With PBEsol+DMFT, we obtain for SrNbO3 (I4/mcm, tetragonal) a largest lasting magnetic moment of any d shell in the paramagnetic regime of 0.157 μ_B, a max. d-shell μ_inst of 1.493 μ_B and a ratio of the quasiparticle effective mass to the band mass of 1.225.